Computed values

r2SCAN+U predicts that Mn2GaTaO6 in R3 has a B0 of 191 GPa.
r2SCAN predicts that Sc2Mg5In in Amm2, no. 38 has a shear elastic modulus of 27 GPa and a Young's modulus E of 69 GPa.
spin-polarised G0W0 from r2SCAN (with r2SCAN+U's spin-orbit coupling added) gives YMoO3 in Pnma, no. 62 (start: r²SCAN) a G0W0 quasiparticle band gap including spin-orbit coupling (r2SCAN starting point) of 2.34 eV, a splitting between majority- and minority-spin CBMs in r²SCAN-based G0W0 with spin-orbit interaction of 0.00 eV and an energy of the lowest unoccupied d level above the conduction band minimum (G0W0 on r2SCAN, with SOC) of 0.00 eV.
r2SCAN predicts that ZnInAlSe4 in I-4 has a density ρ of 4.77 g/cm^3, a signed distance to the hull of all other phases (positive above) of -2 meV/atom and an E_coh of 3.39 eV atom⁻¹.
r2SCAN gives ordered Mg0.5Cd0.5Se0.5S0.5 in P3m1, no. 156 a V/N of 25.7 Å³/atom.
RPBE gives the (201) surface of NiGe2 in Cmce (no spin) a surface energy σ of 0.64 J/m².
r2SCAN gives MgNb2O6 in C2/m a particle elongation (Gibbs–Wulff construction) of 1.12, a flatness of the crystal's equilibrium form of 1.249, a dominant facet family's share of the equilibrium crystal shape (ECS) area of 36 %, a surface energy weighted by Wulff facet area fractions of 0.78 J/m², an E_form (5 nm NP) of -2.839 eV atom⁻¹ and an equilibrium morphology sphericity of 0.90.
r2SCAN+rVV10 gives Ce2CoSb4 in P-4m2, no. 115 a net magnetization of 0.00 μ_B/atom.
r2SCAN+rVV10 predicts that Ag2ZnGeS4 in I-42m has a density ρ of 4.74 g/cm^3, a signed distance to the hull of all other phases (positive above) of 30 meV/atom and an E_coh of 3.49 eV atom⁻¹. When Ag2ZnGeS4 (tetragonal) is measured, the density is 4.6799 g/cm³ (calculated from X-ray cell).
r2SCAN+U, scaled to measurement predicts that Mg2CdSe3 in Cc, no. 9 has a Mn²⁺ emission energy (r2SCAN+U) of 2.31 eV.
r2SCAN predicts that ordered In1.5Al0.5O3 in Ia-3, no. 206 has a net magnetization of 0.00 μ_B/atom.
the study of a defect (r2SCAN, against HSE06's band edges) gives chlorine at an interstitial site (Cl_i) in YTa7O19 in P-6c2, no. 188 a formation energy of the defect with the Fermi level at mid-gap, under growth conditions that favour it of 2.04 eV and a Cl_i formation energy (EF at midgap, elemental Cl reference) of 0.84 eV.
r2SCAN predicts that the HfZn(210) surface in Pm-3m, no. 221 has a surface energy σ of 2.13 J/m².
r2SCAN+rVV10 gives the CsUF6(14-50) surface in R-3, no. 148 a surface energy σ of 0.22 J/m².
r2SCAN gives Zr5S2 in C2/c a shear elastic modulus of 47 GPa and a Young's modulus E of 124 GPa.
r2SCAN gives CaZn2Ga in Pnma, no. 62 a heat of formation of -0.38 eV atom⁻¹.